Calculated properties

With PBEsol, we obtain for ordered AgCl0.8Br0.2 in C2/m, #12 (+3% biaxial strain parallel to (001), zero out-of-plane strain) a mean nearest-neighbor separation of 2.716 Å, a shortest Br–neighbor distance in the first coordination shell of 2.801 Å and a largest Br–ligand distance in the first coordination shell of 2.882 Å.
Calculations on In2Ni3Sb2 in C2/m, #12 ([100]–[010] shear strain: +3%) with PBE yield a mean nearest-neighbor separation of 2.615 Å, a shortest Ni–neighbor distance in the first coordination shell of 2.609 Å and a largest Ni–ligand distance in the first coordination shell of 2.791 Å.
With PBE, we obtain for an isolated sheet of tin diselenide (in the unit cell of SnS2) a mean nearest-neighbor separation of 2.699 Å, a distance between the outermost atomic planes of 3.301 Å and a mean Se-site bond distance (CN = 3) of 2.699 Å.
Calculations on NaZn2Ge2 in I4/mmm (on the lattice of SrZn2Ge2) with r²SCAN yield a mean nearest-neighbor separation of 2.692 Å and a mean Na-site bond distance (CN = 16) of 3.381 Å.
Calculations on MgCd4Zn3O8 in Pm (+2.4% uniaxial strain along [001], other dimensions held) with r²SCAN yield a mean nearest-neighbor separation of 2.043 Å, a shortest Zn–neighbor distance in the first coordination shell of 1.973 Å and a largest Zn–ligand distance in the first coordination shell of 2.019 Å.
Calculations on CdCl2-type NiCl2 in R-3m (+2% biaxial strain in the (0001) plane, other dimensions held) with rev-vdW-DF2 yield a mean nearest-neighbor separation of 2.404 Å, a shortest Ni–neighbor distance in the first coordination shell of 2.404 Å and a largest Ni–ligand distance in the first coordination shell of 2.404 Å.
Calculations on W3NbS3Se5 in Pm, #6 (+3.6% biaxial strain parallel to (001), zero out-of-plane strain) with PBE+D3(BJ) yield a mean nearest-neighbor separation of 2.486 Å, a shortest Nb–neighbor distance in the first coordination shell of 2.457 Å and a largest Nb–ligand distance in the first coordination shell of 2.618 Å.
With PBEsol, we obtain for ordered InAs0.75Sb0.25 in Amm2, #38 (-4.5% biaxial strain parallel to (001), zero out-of-plane strain) a mean nearest-neighbor separation of 2.583 Å, a shortest As–neighbor distance in the first coordination shell of 2.553 Å and a largest As–ligand distance in the first coordination shell of 2.599 Å.
With PBEsol, we obtain for β-diplatinum silicide (uniaxial strain ∥ [1-100]: +3%, transverse dimensions constant) a mean nearest-neighbor separation of 2.419 Å, a shortest Si–neighbor distance in the first coordination shell of 2.371 Å and a largest Si–ligand distance in the first coordination shell of 2.582 Å.
Calculations on SbNbP2I2 in P-6m2, #187 (in the unit cell of SbNbP2Br2) with PBE+D3(BJ) yield a mean nearest-neighbor separation of 2.747 Å and a mean I-site bond distance (CN = 3) of 2.788 Å.
Calculations on MoSiO4 in Cmmm, #65 (in the unit cell of MoGeO4) with PBE yield a mean nearest-neighbor separation of 1.894 Å and a mean Si-site bond distance (CN = 6) of 1.864 Å.
With PBE, we obtain for GeTiO4 in P21 (on the lattice of GeSiO4) a mean nearest-neighbor separation of 1.758 Å and a mean Ti-site bond distance (CN = 4) of 1.811 Å.